First-principles data

formula, symmetry, case, functional, remark, total spin magnetic moment of the cell [Bohr magnetons], largest local spin magnetic moment μ_spin [Bohr magnetons]
trigonal Hf2ZrTi2S10, P3m1, "Cl-on-S substitution (site 8 of 10), 1 of 30 replaced", LDA, doubtful, 0.313, 0.063